Within DFT (r2SCAN), AlIrCoCr (space group #216) (remark: metallic, and in good metals electrons carry most of the heat) is found to have a bulk-to-shear modulus ratio of 2.23, a longitudinal elastic wave velocity (vl) of 5.80 km/s, a transverse acoustic velocity of 3.07 km/s, a Debye sound velocity vD of 3.43 km/s, a Debye characteristic temperature of 438 K and a κph,min of 1.2 W/m·K. K₇N₁₂Cl (space group #148) was studied in hybrid DFT (HSE06), where its calculated direct band gap equals 1.08 eV. RbRa4F10 (space group I4/mmm) was studied in DFT (r2SCAN), where its average Rb Bader charge equals 0.91 e, its average Ra Bader charge equals 1.77 e and its average F Bader charge equals -0.80 e. Within r²SCAN+rVV10, UH₂I₂ (space group #164) is found to have a volume of 21.1 Å³/atom. Au₆BaGe (space group #166) was studied in hybrid DFT (HSE06), where its calculated band gap Eg equals 0.00 eV. Within DFT (r2SCAN), NaRhSe2 (space group P-3m1) is found to have a Rh–Se nearest-neighbor distance of 2.52 Å and a Na–Se nearest-neighbor distance of 2.99 Å. Within DFT (r2SCAN), PuCsBS₄ (space group #2) is found to have an average electron effective mass of 36.00 m₀. ZrSc₂Li₂Se₆ (space group #12) was studied in hybrid DFT (HSE06), where its calculated direct band gap equals 2.35 eV, its calculated band gap including spin-orbit coupling equals 1.46 eV and its calculated direct gap Eg,dir with spin-orbit coupling included equals 2.32 eV. Within r²SCAN+rVV10, AuAg₄Br₅ (space group #160) is found to have an Au–Br nearest-neighbor distance of 2.60 Å and an Ag–Br nearest-neighbor distance of 2.65 Å. Within DFT (r2SCAN), Co5GaS8 (space group F-43m) is found to have an average QTAIM atomic volume of Co of 10.0 Å^3, an average QTAIM atomic volume of Ga of 12.8 Å^3 and an average QTAIM atomic volume of S of 19.2 Å^3. Hf2Zr2N3 (space group C2/m) was studied in DFT (r2SCAN), where its bulk modulus B0 equals 219 GPa. Ga₂Na₂GeSe₆ (space group #43) was studied in r²SCAN+rVV10, where its effective mass of holes in the a direction equals 0.87 m₀, its c-axis hole effective mass equals 1.4 m₀ and its hole effective mass along b equals 3.5 m₀. Within DFT (r2SCAN), TlSeO₃ (space group #14) is found to have a volume of 16.5 Å³/atom. Ga₅PdMg (space group #123) was studied in DFT (r2SCAN), where its Pd–Ga nearest-neighbor distance equals 2.60 Å, its nearest-neighbour Ga–Ga distance equals 2.73 Å and its Mg–Ga nearest-neighbor distance equals 2.84 Å. Within DFT (r2SCAN), CuIr₃Y₂ (space group #166) is found to have a C_abs/V of a small sphere in water (400–700 nm) of 14 μm²/μm³ and a C_abs/V of a small sphere in water (700–1350 nm) of 4.6 μm²/μm³. Within DFT (r2SCAN), Ca3AgAu2 (space group P4/mmm) is found to have a real permittivity ε′ at 633 nm of -4.1 and an imaginary relative permittivity (2nk) at 633 nm of 6.7.